DFT results

Hf5ZrFe8In2 in C2/m, no. 12 was studied in DFT (PBEsol), where its atomic volume equals 14.7 A^3/atom.